DFT results

ScAl3O6 in #146, -1% equibiaxial strain in (0001)
functional: DFT (PBEsol)
strain energy: 3.205 meV atom⁻¹
average in-plane stress (σ_xx + σ_yy)/2 (tensile > 0): -5.236 GPa

CaCl2 in #225, [110], [001] shear strain component = +1.12%
functional: SCAN
strain energy: -0.491 meV atom⁻¹
shearing stress (τ): 0.051 GPa

TaWN2 in #25, under biaxial strain of +3% in the (010) plane, other dimensions fixed
functional: PET-OMat-S (machine-learned potential)
strain energy: 46.46 meV atom⁻¹
average in-plane stress (σ_xx + σ_yy)/2 (tensile > 0): 21.74 GPa

SiSn in #160, under biaxial strain of -3% in the (0001) plane, other dimensions fixed
functional: GFN1-xTB (tight binding)
strain energy: 23.28 meV atom⁻¹
average in-plane stress (σ_xx + σ_yy)/2 (tensile > 0): -4.860 GPa

Fe2Pt3Ni3 in #25, +2.4% equibiaxial strain in (001)
functional: PET-OMat-S (machine-learned potential)
strain energy: 15.11 meV atom⁻¹
average in-plane stress (σ_xx + σ_yy)/2 (tensile > 0): 7.654 GPa

TiPdSi2 in #26, under biaxial strain of +3% in the (001) plane, other dimensions fixed
functional: PET-OMat-S (machine-learned potential)
strain energy: 26.24 meV atom⁻¹
average in-plane stress (σ_xx + σ_yy)/2 (tensile > 0): 8.749 GPa

ScInO3 in #161, under biaxial strain of +1% in the (10-10) plane, other dimensions fixed
functional: DFT (PBEsol)
strain energy: 2.832 meV atom⁻¹
average in-plane stress (σ_xx + σ_yy)/2 (tensile > 0): 3.655 GPa

Ti5Nb in #47, under biaxial strain of +2.4% in the (010) plane, other dimensions fixed
functional: DFT (PBE)
remark: doubtful
strain energy: 12.83 meV atom⁻¹

MoSeTe, 2D sheet, uniaxial ε = -3% along the shortest lattice translation
functional: PET-OMAD-S (machine-learned potential)
strain energy: 9.269 meV atom⁻¹
uniaxial stress (tension positive): -3.035 N/m

alpha-NaAlO2, +1% [1-100] uniaxial strain
functional: DFT (r2SCAN)
strain energy: 0.924 meV atom⁻¹
longitudinal stress in uniaxial tension (+) or compression (−): 3.129 GPa

W2S3Se, 2D sheet, uniaxial ε = +4% along the shortest lattice translation
functional: GFN1-xTB (tight binding)
strain energy: 14.81 meV atom⁻¹
uniaxial stress (tension positive): 3.745 N/m

Cd5SSe4 in #160, +2% equibiaxial strain in (001)
functional: MACE-MPA-0 (machine-learned potential)
strain energy: 5.107 meV atom⁻¹
average in-plane stress (σ_xx + σ_yy)/2 (tensile > 0): 1.375 GPa

Mg7SiN6 in #72, +1.6% equibiaxial strain in (001)
functional: DFT (PBE)
strain energy: 4.331 meV atom⁻¹
average in-plane stress (σ_xx + σ_yy)/2 (tensile > 0): 3.783 GPa

Pb2ZrTiO6 in #25, -1.6% equibiaxial strain in (001)
functional: DFT (PBEsol)
strain energy: 3.721 meV atom⁻¹
average in-plane stress (σ_xx + σ_yy)/2 (tensile > 0): -2.518 GPa

Mo4Se5Te3 in #6, under biaxial strain of -1.5% in the (001) plane, other dimensions fixed
functional: r2SCAN+D3(BJ)-ATM
strain energy: 6.422 meV atom⁻¹
average in-plane stress (σ_xx + σ_yy)/2 (tensile > 0): -3.101 GPa

calcite-type CdCO3, -3.6% equibiaxial strain in (10-10)
functional: PBEsol+D3(BJ)-ATM
strain energy: 12.34 meV atom⁻¹
average in-plane stress (σ_xx + σ_yy)/2 (tensile > 0): -4.915 GPa

SiC3 in #44, +3% [100] uniaxial strain, lateral dimensions fixed
functional: Tersoff (force field)
remark: doubtful: it relaxed to a cell whose proportions differ from the given one's by over 8%
strain energy: 72.88 meV atom⁻¹
longitudinal stress in uniaxial tension (+) or compression (−): 58.30 GPa

FeB-type HfSi, [001], [010] shear strain component = +3%
functional: SevenNet-l3i5 (machine-learned potential)
strain energy: 2.918 meV atom⁻¹
shearing stress (τ): 1.816 GPa

MnRuO3 in #161, +2% equibiaxial strain in (0001)
functional: CHGNet 0.3.0 (machine-learned potential)
strain energy: 2.609 meV atom⁻¹
average in-plane stress (σ_xx + σ_yy)/2 (tensile > 0): 2.140 GPa

cubic Li3Bi in Fm-3m, +1.2% biaxial strain in the (001) plane
functional: CHGNet 0.3.0 (machine-learned potential)
strain energy: -0.170 meV atom⁻¹
average in-plane stress (σ_xx + σ_yy)/2 (tensile > 0): -0.178 GPa

Ta3NbCo8 in #160, +1.5% equibiaxial strain in (0001)
functional: PET-OMat-S (machine-learned potential)
strain energy: 7.146 meV atom⁻¹
average in-plane stress (σ_xx + σ_yy)/2 (tensile > 0): 5.920 GPa

FePt2Ni in #47, -1.2% [001] uniaxial strain
functional: MACE-MPA-0 (machine-learned potential)
strain energy: 1.613 meV atom⁻¹
longitudinal stress in uniaxial tension (+) or compression (−): -3.229 GPa

Zn2SnGeN4 in #7, -2% [100] uniaxial strain
functional: DFT (PBEsol)
strain energy: 4.268 meV atom⁻¹
longitudinal stress in uniaxial tension (+) or compression (−): -5.350 GPa

LiNbO3 in #33, +2.4% equibiaxial strain in (001)
functional: DFT (PBEsol)
strain energy: 7.368 meV atom⁻¹
average in-plane stress (σ_xx + σ_yy)/2 (tensile > 0): 4.010 GPa

Sr2RuSnO6 in #87, +0.5% equibiaxial strain in (100)
functional: MACE-MPA-0 (machine-learned potential)
remark: not the ground state
strain energy: 0.477 meV atom⁻¹
average in-plane stress (σ_xx + σ_yy)/2 (tensile > 0): 1.155 GPa

In3PSb2 in I-4m2, +1.5% biaxial strain in the (001) plane
functional: WC
strain energy: 2.662 meV atom⁻¹
average in-plane stress (σ_xx + σ_yy)/2 (tensile > 0): 0.910 GPa

O3-NaScO2, -2.4% [0001] uniaxial strain
functional: DFT (PBE)
strain energy: 3.751 meV atom⁻¹
longitudinal stress in uniaxial tension (+) or compression (−): -3.906 GPa

WMoSSe3 in Cm, -1.6% biaxial strain in the (100) plane
functional: PET-OMat-S+D3(BJ) (machine-learned potential)
strain energy: 7.197 meV atom⁻¹
average in-plane stress (σ_xx + σ_yy)/2 (tensile > 0): -3.802 GPa

Pt8GeSi7 in #6, -1.5% equibiaxial strain in (100)
functional: SevenNet-0 (machine-learned potential)
strain energy: 2.577 meV atom⁻¹
average in-plane stress (σ_xx + σ_yy)/2 (tensile > 0): -1.707 GPa

WMo3 in #10, -1.2% [001] uniaxial strain
functional: DFT (r2SCAN)
remark: doubtful
strain energy: 2.610 meV atom⁻¹

GeSi3 in #12, +0.75% [100] uniaxial strain
functional: MACE-MPA-0 (machine-learned potential)
strain energy: 0.518 meV atom⁻¹
longitudinal stress in uniaxial tension (+) or compression (−): 1.054 GPa

zinc-blende BeS in F-43m, +0.75% uniaxial strain along [001]
functional: DFT (PBEsol)
strain energy: 0.293 meV atom⁻¹
longitudinal stress in uniaxial tension (+) or compression (−): 0.924 GPa